Calculated properties

We ran DFT-PBE on a neutral Y vacancy defect in M'-yttrium tantalate (P2/c) (24 atoms per supercell) (remark: doubtful) and found that its net spin magnetic moment per cell is 3 μ_B.

When C on the N site (site 5 of 8) in monoclinic Ge1 N8 Si5 (Pm) (substituted fraction x = 1/16) is calculated with PBE+D3, the net spin magnetic moment per cell is 1 μ_B and the maximum site-projected spin moment is 0.801 μ_B.

We ran DFT (LDA) on N substituting for O (4-fold site) in hexagonal Gd2O3 (P-3m1) (16.7% N) and found that its net spin magnetic moment per cell is 27 μ_B and its maximum site-projected spin moment is 6.776 μ_B.

When a neutral S vacancy (next to 2 Sn and 1 Ti) in HfTiSn2S8 (C2/m) (24-atom cell) is calculated with PW91 (remark: doubtful), the net spin magnetic moment per cell is 0.282 μ_B and the maximum site-projected spin moment is 0.095 μ_B.

We ran PBEsol+D3 on Si on the B site in hexagonal B1 Mg1 O3 Rb1 (P63/mmc) (substituted fraction x = 1/6) and found that its net spin magnetic moment per cell is 1 μ_B and its maximum site-projected spin moment is 0.501 μ_B.

When Bi on the Cd site in tetragonal Cd1 Te2 Zn1 (P-4m2) (dopant: Bi, 25%) is calculated with HSEsol (remark: doubtful), the net spin magnetic moment per cell is 0.250 μ_B and the maximum site-projected spin moment is 0.100 μ_B.

We ran DFT (r2SCAN) on a neutral P vacancy in AlP (Pa-3) (32-atom cell) and found that its net spin magnetic moment per cell is 0.999 μ_B and its maximum site-projected spin moment is 0.058 μ_B.

When In on the Si site (site 1 of 4) in monoclinic Ge1 N4 Si2 (Pm) (substituted fraction x = 1/8) is calculated with DFT-PBEsol (remark: doubtful: the moment doesn't fit the electron count, so bands are partly filled on this k-mesh), the net spin magnetic moment per cell is 0.758 μ_B and the maximum site-projected spin moment is 0.104 μ_B.

When O substituting for N in a sheet of BN (1 in 16) is calculated with vdW-DF-C09, the net spin magnetic moment per cell is 1 μ_B and the maximum site-projected spin moment is 0.088 μ_B.

We ran DFT-PBE on N on the O site in tetragonal Ca1 Cu2 O2 (I41/amd) (dopant: N, 25%) (remark: doubtful: the moment doesn't fit the electron count, so bands are partly filled on this k-mesh) and found that its net spin magnetic moment per cell is 0.897 μ_B and its maximum site-projected spin moment is 0.159 μ_B.

When the neutral H interstitial in cubic tungsten(VI) oxide (32 atoms per supercell) is calculated with DFT-PBEsol, the net spin magnetic moment per cell is 0.973 μ_B and the maximum site-projected spin moment is 0.772 μ_B.

When N on the O site (site 4 of 4) in monoclinic Cu1 Ga1 O8 W2 (P2) (substituted fraction x = 1/16) is calculated with DFT-PBEsol, the net spin magnetic moment per cell is 1 μ_B and the maximum site-projected spin moment is 0.383 μ_B.